{"formula": "ligand redistribution MoH(O)₂Cl(g) + AlH₃(g) → MoH₂(O)₂(g) + AlH₂Cl(g)", "xc": "PBE0-D3(BJ)//ωB97X-D3(BJ)", "remark": "not checked against measurements; one step's saddle wasn't found in DFT", "enthalpy of the singlet transition state for step 1 of 2 relative to the separated reactants at 298 K [kJ mol⁻¹]": -95.1}
{"formula": "the gas-phase ligand exchange MoOF4 + BCl3 → MoOClF3 + BCl2F", "xc": "ωB97M-V//ωB97X-D3(BJ)", "remark": "not checked against measurements", "enthalpy of the singlet transition state for step 2 of 2 relative to the separated reactants at 298 K [kJ mol⁻¹]": 9.5}
{"formula": "the gas-phase oxidative addition Ru(acac)2(CO) + N2H4 → Ru(acac)2(NH2)2(CO)", "case": "acac: acetylacetonate", "xc": "ωB97M-V//ωB97X-D3(BJ)", "remark": "this method missed its lab check on activation energies; spin-contaminated", "enthalpy of the singlet transition state for step 2 of 2 relative to the separated reactants at 298 K [kJ mol⁻¹]": 121.1}
{"formula": "the gas-phase insertion TiI4 + GeH2 → Ti(GeH2I)I3", "xc": "PBE0-D3(BJ)//ωB97X-D3(BJ)", "remark": "the same calculation in ωB97M-V missed its lab check on activation energies", "enthalpy of the singlet transition state for step 2 of 2 relative to the separated reactants at 298 K [kJ mol⁻¹]": -129.4}
{"formula": "the gas-phase ligand exchange IrCl3 + SiH(CH3)3 → IrHCl2 + SiCl(CH3)3", "xc": "r2SCAN-D4//ωB97X-D3(BJ)", "remark": "not checked against measurements; strong spin-orbit coupling is left out", "enthalpy of the transition state at 298 K relative to the separated reactants for step 2 of 2 on the triplet pathway [kJ mol⁻¹]": -97.4}
{"formula": "the gas-phase ligand exchange Ta((CH3)3CN)(N(CH3)2)3 + SiH2I2 → Ta((CH3)3CN)(N(CH3)2)2I + SiH2IN(CH3)2", "xc": "r2SCAN-D4//ωB97X-D3(BJ)", "remark": "not checked against measurements; a far lower saddle may exist", "enthalpy of the singlet transition state for step 2 of 2 relative to the separated reactants at 298 K [kJ mol⁻¹]": -14.2}
{"formula": "gas-phase oxidative addition IrCp + CH4 → IrH(CH3)Cp", "xc": "PBE0-D3(BJ)//ωB97X-D3(BJ)", "remark": "the same calculation in ωB97M-V missed its lab check on activation energies; DFT didn't confirm the whole path; strong spin-orbit coupling is left out", "enthalpy of the singlet transition state for step 2 of 2 relative to the separated reactants at 298 K [kJ mol⁻¹]": -45.7}
{"formula": "ligand redistribution IrF₆(g) + Ga(CH₃)₃(g) → Ir(CH₃)F₅(g) + Ga(CH₃)₂F(g)", "xc": "PW6B95-D3(BJ)//ωB97X-D3(BJ)", "remark": "not checked against measurements; DFT didn't confirm the whole path; strong spin-orbit coupling is left out", "transition-state enthalpy (298 K, quartet, step 2 of 2) relative to infinitely separated reactants [kJ mol⁻¹]": -111.4}
{"formula": "gas-phase ligand exchange Ta(N(CH₃)₂)5 + SiH₂Cl₂ → Ta(N(CH₃)₂)4Cl + SiH₂ClN(CH₃)₂", "xc": "r2SCAN-D4//ωB97X-D3(BJ)", "remark": "not checked against measurements", "enthalpy of the singlet transition state for step 2 of 2 relative to the separated reactants at 298 K [kJ mol⁻¹]": -11.9}
{"formula": "the gas-phase reaction Ru(cyclo[CHCHCHCHN])(EtCp) + SiH(OSiH3)3 → RuH(cyclo[CHCHCHCHN]) + Si(OSiH3)3(cyclo[C(CH2CH3)CHCHCHCH])", "case": "second reactant: a molecular model of a hydride; surface modeled: silica", "xc": "PW6B95-D3(BJ)//ωB97X-D3(BJ)", "remark": "not checked against measurements", "enthalpy of the singlet transition state for step 2 of 2 relative to the separated reactants at 298 K [kJ mol⁻¹]": 209.5}
{"formula": "gas-phase insertion Ru(CH3)Cp(CO)2 + SiF2 → Ru(SiF2CH3)Cp(CO)2", "xc": "r2SCAN-D4//ωB97X-D3(BJ)", "remark": "the same calculation in ωB97M-V missed its lab check on activation energies; one step's saddle wasn't found in DFT", "enthalpy of the singlet transition state for step 1 of 2 relative to the separated reactants at 298 K [kJ mol⁻¹]": 51.6}
{"formula": "gas-phase oxidative addition Ru(cymene) + HF → RuH(cymene)F", "case": "cymene: p-cymene", "xc": "ωB97M-V//ωB97X-D3(BJ) (ωB97X-V for some structures)", "remark": "this method missed its lab check on activation energies; one step's saddle wasn't found in DFT", "enthalpy of the singlet transition state for step 2 of 2 relative to the separated reactants at 298 K [kJ mol⁻¹]": 29.4}
{"formula": "the gas-phase silylation Mo(N(CH3)2)4 + SiH2Cl2 → Mo(N(CH3)2)3(SiHCl2) + HN(CH3)2", "xc": "ωB97M-V//ωB97X-D3(BJ)", "remark": "not checked against measurements; part of the path wasn't followed, so the barrier may be higher", "enthalpy of the singlet transition state for step 1 of 2 relative to the separated reactants at 298 K [kJ mol⁻¹]": 81.3}
{"formula": "the gas-phase ligand exchange YCl3 + SiH2Cl2 → YHCl2 + SiHCl3", "xc": "r2SCAN-D4//ωB97X-D3(BJ)", "remark": "not checked against measurements", "enthalpy of the singlet transition state for step 1 of 2 relative to the separated reactants at 298 K [kJ mol⁻¹]": 33.0}
{"formula": "the gas-phase ligand exchange Mo(N(CH3)2)4 + AlH3 → MoH(N(CH3)2)3 + AlH2(N(CH3)2)", "xc": "PW6B95-D3(BJ)//ωB97X-D3(BJ)", "remark": "not checked against measurements", "enthalpy of the singlet transition state for step 1 of 2 relative to the separated reactants at 298 K [kJ mol⁻¹]": -20.6}
{"formula": "the gas-phase ligand exchange Ru(acac)2(CO)2 + Al(CH3)2Cl → Ru(acac)Cl(CO)2 + Al(acac)(CH3)2", "case": "acac: acetylacetonate", "xc": "PW6B95-D3(BJ)//ωB97X-D3(BJ)", "remark": "not checked against measurements", "enthalpy of the singlet transition state for step 2 of 2 relative to the separated reactants at 298 K [kJ mol⁻¹]": -85.8}
{"formula": "the gas-phase ligand exchange WHF5 + AlH3 → WH2F4 + AlH2F", "xc": "r2SCAN-D4//ωB97X-D3(BJ)", "remark": "not checked against measurements; one step's saddle wasn't found in DFT", "enthalpy of the singlet transition state for step 2 of 2 relative to the separated reactants at 298 K [kJ mol⁻¹]": -146.9}
{"formula": "gas-phase ligand exchange Rh(acac)(cod) + BCl₃ → Rh(cod)Cl + BCl₂OC(CH₃)(CHC(CH₃)(O))", "case": "acac: acetylacetonate, cod: 1,5-cyclooctadiene", "xc": "ωB97M-V//ωB97X-D3(BJ)", "remark": "not checked against measurements", "enthalpy of the singlet transition state for step 2 of 2 relative to the separated reactants at 298 K [kJ mol⁻¹]": -46.0}
{"formula": "gas-phase protolysis MoCp2Cl2 + HI → MoCpCl2I + CpH", "xc": "PW6B95-D3(BJ)//ωB97X-D3(BJ)", "remark": "the same calculation in ωB97M-V missed its lab check on activation energies", "enthalpy of the singlet transition state for step 2 of 2 relative to the separated reactants at 298 K [kJ mol⁻¹]": 119.5}
{"formula": "ligand redistribution NbI₅(g) + TiCl₄(g) → NbClI₄(g) + TiCl₃I(g)", "xc": "r2SCAN-D4//ωB97X-D3(BJ)", "remark": "not checked against measurements", "enthalpy of the singlet transition state for step 2 of 2 relative to the separated reactants at 298 K [kJ mol⁻¹]": 11.0}
{"formula": "ligand redistribution Ti(CH₃)Br₃(g) + Al(CH₃)₃(g) → Ti(CH₃)₂Br₂(g) + Al(CH₃)₂Br(g)", "xc": "PBE0-D3(BJ)//ωB97X-D3(BJ)", "remark": "not checked against measurements; a lower saddle may exist", "enthalpy of the singlet transition state for step 1 of 2 relative to the separated reactants at 298 K [kJ mol⁻¹]": -16.4}
{"formula": "the gas-phase ligand exchange NbH3Cp2 + AlCl3 → NbH3CpCl + AlCpCl2", "xc": "ωB97M-V//ωB97X-D3(BJ)", "remark": "not checked against measurements", "enthalpy of the singlet transition state for step 1 of 2 relative to the separated reactants at 298 K [kJ mol⁻¹]": 74.7}
{"formula": "gas-phase ligand exchange Co(Me-amd)2 + Al(CH3)3 → Co(Me-amd)(CH3) + Al(Me-amd)(CH3)2", "case": "Me-amd: N,N'-dimethylacetamidinate", "xc": "PW6B95-D3(BJ)//ωB97X-D3(BJ)", "remark": "not checked against measurements", "transition-state enthalpy (298 K, quartet, step 1 of 2) relative to infinitely separated reactants [kJ mol⁻¹]": -108.4}
{"formula": "the gas-phase oxygen transfer Ir(CH2CHCH2)(CO)3 + N2O → IrO(CH2CHCH2)(CO)3 + N2", "xc": "ωB97M-V//ωB97X-D3(BJ)", "remark": "this method missed its lab check on activation energies; a far lower saddle may exist", "enthalpy of the singlet transition state for step 2 of 2 relative to the separated reactants at 298 K [kJ mol⁻¹]": -8.4}